Simulation summary

formula, symmetry, case, functional, remark, result
intermetallic Sc4AgZn, #123, -, r2SCAN meta-GGA, -, density of states within about 0.4 eV of the Fermi level 1.261 states/eV per atom
Mn4Ir7Ge6, Im-3m, "Re substituting for Mn, 1 in 8", r2SCAN+rVV10, not the ground state, density of states within about 0.4 eV of the Fermi level 0.462 states/eV per atom; spin polarisation near the Fermi level 9.02 %; net spin moment of the cell 33.61 μB; largest spin moment on one atom 4.344 μB
Mo2TaSi2C5, #156, "neutral missing C atom (v_C) (site 2 of 5), 40-atom cell", r2SCAN meta-GGA, -, density of states within about 0.4 eV of the Fermi level 0.459 states/eV per atom
Sc6P3As2Sb, #2, "Mg-on-Sc substitution (Mg_Sc) (next to 2 As, 3 P and 1 Sb), 1 in 18", DFT (PBEsol), -, density of states within about 0.4 eV of the Fermi level 0.223 states/eV per atom
intermetallic ScCu5, #191, "Pd-on-Cu substitution (Pd_Cu) (6-fold site), 10% Pd", HSEsol, -, density of states within about 0.4 eV of the Fermi level 0.384 states/eV per atom
magnesium platinum palladium germanide MgPtPdGe, #216, "Al-on-Ge substitution (Al_Ge), 1 in 8", r2SCAN meta-GGA, -, density of states within about 0.4 eV of the Fermi level 0.401 states/eV per atom
intermetallic RuCo3CuAl3, #99, "Ga-on-Al substitution (Ga_Al) (next to 8 Al, 4 Co, 1 Cu and 1 Ru), 1 in 12", r2SCAN meta-GGA, -, density of states within about 0.4 eV of the Fermi level 0.565 states/eV per atom; spin polarisation near the Fermi level -39.51 %; net spin moment of the cell 17.38 μB; largest spin moment on one atom 2.002 μB
intermetallic TiNbWCo9, #38, "Al-on-Co substitution (Al_Co) (next to 8 Co, 2 Nb and 2 W), 1 in 18", HSE06 hybrid DFT, -, density of states within about 0.4 eV of the Fermi level 0.352 states/eV per atom
trigonal BaSi2, #164, "neutral Au interstitial defect (Au_i), 27-atom cell", OFR2, -, density of states within about 0.4 eV of the Fermi level 0.292 states/eV per atom
intermetallic MgAg6Al, #123, "neutral missing Ag atom (v_Ag) (site 1 of 2), 32-atom cell", HSE06 hybrid DFT, -, density of states within about 0.4 eV of the Fermi level 0.257 states/eV per atom
niobium platinum silicide NbPtSi, #62, "Hf-on-Nb substitution (Hf_Nb), 1 in 8", DFT (PBEsol), -, density of states within about 0.4 eV of the Fermi level 0.553 states/eV per atom
L12 Ni3Si, -, "Ru-on-Si substitution (Ru_Si), 1 in 8", optB88-vdW, -, density of states within about 0.4 eV of the Fermi level 0.842 states/eV per atom; spin polarisation near the Fermi level -4.29 %; net spin moment of the cell 2.504 μB; largest spin moment on one atom 0.939 μB
intermetallic LaAg9Zn3, #2, "neutral missing Zn atom (v_Zn) (next to 10 Ag), 26-atom cell", DFT (PBEsol), -, density of states within about 0.4 eV of the Fermi level 0.394 states/eV per atom
TaNbN2, P-3m1, -, MS-PBEl, -, density of states within about 0.4 eV of the Fermi level 0.277 states/eV per atom
intermetallic Mg2Ir2Ga, #127, "neutral missing Ga atom (v_Ga), 40-atom cell", HSE06 hybrid DFT, -, density of states within about 0.4 eV of the Fermi level 0.302 states/eV per atom
molybdenum nitride MoN, #159, "Hf-on-Mo substitution (Hf_Mo) (site 1 of 2), 1 in 24", r2SCAN meta-GGA, -, density of states within about 0.4 eV of the Fermi level 0.382 states/eV per atom
Ta10Ga6C, P-31m, "Pb substituting for Ga, 1 in 12", r2SCAN meta-GGA, -, density of states within about 0.4 eV of the Fermi level 0.405 states/eV per atom
intermetallic MgPtAl5, #123, -, OFR2, -, density of states within about 0.4 eV of the Fermi level 0.332 states/eV per atom
yttrium tantalum selenide YTa15Se8, #107, -, HSE12, -, density of states within about 0.4 eV of the Fermi level 0.373 states/eV per atom
intermetallic ZrPdIn2, #123, -, HSE06 hybrid DFT, -, density of states within about 0.4 eV of the Fermi level 0.353 states/eV per atom
Ir14PtAl3, Pm, close pair, DFT (PBEsol), -, density of states within about 0.4 eV of the Fermi level 0.856 states/eV per atom; interaction energy of the pair (negative for attraction) 0.164 eV
intermetallic Sr5InGa5, #187, "neutral interstitial Sr (Sr_i), 33-atom cell", mBEEF, -, density of states within about 0.4 eV of the Fermi level 0.457 states/eV per atom
hafnium titanium germanide HfTiGe, #139, "neutral Ge-on-Hf antisite defect (Ge_Hf), 30-atom cell", HSEsol, -, density of states within about 0.4 eV of the Fermi level 0.602 states/eV per atom
intermetallic MgPt6Bi, #123, "neutral missing Mg atom (v_Mg), 32-atom cell", BEEF-vdW, -, density of states within about 0.4 eV of the Fermi level 0.613 states/eV per atom
intermetallic Mn6Ga5, #194, "Ge-on-Ga substitution (Ge_Ga) (next to 9 Mn), 1 in 20", r2SCAN meta-GGA, -, density of states within about 0.4 eV of the Fermi level 0.630 states/eV per atom; spin polarisation near the Fermi level -24.37 %; net spin moment of the cell 65.06 μB; largest spin moment on one atom 3.094 μB
titanium iridium germanide TiIrGe, #190, "Sb-on-Ge substitution (Sb_Ge), 1 in 12", SCAN+rVV10, -, density of states within about 0.4 eV of the Fermi level 0.368 states/eV per atom
intermetallic HfNb2Mo3, #123, -, BEEF-vdW, -, density of states within about 0.4 eV of the Fermi level 1.056 states/eV per atom
ZnCuPtY3Mg3, #143, "neutral interstitial Mg (Mg_i), 27-atom cell", M11-L, -, density of states within about 0.4 eV of the Fermi level 0.646 states/eV per atom
intermetallic Pd9NiIn2, #123, -, TM, -, density of states within about 0.4 eV of the Fermi level 0.969 states/eV per atom
calcium palladium copper phosphide Ca2PdCuP2, #187, -, optB86b-vdW, doubtful, density of states within about 0.4 eV of the Fermi level 0.269 states/eV per atom
skutterudite Ru4LaAs12, -, "Pb-on-As substitution (Pb_As), 1 in 24", MS-PBEl, -, density of states within about 0.4 eV of the Fermi level 0.362 states/eV per atom
Nb3Te4, P63/m, "Pb substituting for Nb, 1 in 12", MS-B86bl, -, density of states within about 0.4 eV of the Fermi level 0.450 states/eV per atom